With PET-OMat-S (machine-learned potential), we obtain for HfTiLiCuSn4 (Pmm2) a lowest Γ-point phonon frequency excluding acoustic modes (imaginary reported as negative) of 60.88 1/cm.